Calculations on Cu at the Ga position paired with Se at the As position in gallium arsenide (charge -1, atom: Cu with 3 As at 2.35 Å and 1 Se at 2.46 Å, part of the defect) with HSE06 ΔSCF on r²SCAN geometries (remark: such values missed their lab check, which had only other elements; one k-point can split like atoms by about 0.3 eV) yield a Cu 2p BE shift referenced to the copper-on-gallium defect with charge -2 of 0.29 eV. Calculations on Mg at the Hf position paired with the Cu interstitial in baddeleyite-type hafnium oxide (charge -1, atom: Cu with 5 O at 2.04 to 2.16 Å, 1 Mg at 2.41 Å and 1 Hf at 2.70 Å, part of the defect) with PBEsol ΔSCF on r²SCAN geometries (remark: such values missed their lab check, which had only other elements) yield a Cu 2p BE shift referenced to the copper-on-hafnium defect with charge -3 of 1.80 eV.